DFT results

With PBEsol, we obtain for Sc₂Mn₂CSi₂ [I4/mmm] a volume of 14 Å³ per atom.